Computed values

1. Mg₃Ni₃MnO₈ (R3̄m, No. 166): r2SCAN+U magnetization M 0.20 μB per atom
2. Rb₂MnF₅ (P4/mmm, No. 123): r2SCAN+U energy separation to the next valence band of the same spin 1.57 eV
3. Sr₄BiSbN (Cmcm, No. 63): r2SCAN+rVV10 per-atom electron population of the occupied Bi(6s) states 1.8, band center ε_6s − E_F of occupied Bi states -9.47 eV, per-atom electron population of the occupied Bi(6p) states 4.8, band center ε_6p − E_F of occupied Bi states -0.80 eV, per-atom electron population of the occupied Sb(5s) states 1.8, band center ε_5s − E_F of occupied Sb states -7.79 eV
4. MgHfPt₂ (Fm3̄m, No. 225): DFT (r2SCAN) σ_abs/V for a small spherical nanoparticle in water at λ = 400–700 nm 32 μm²/μm³, σ_abs/V for a small spherical nanoparticle in water at λ = 700–1350 nm 2.2 μm²/μm³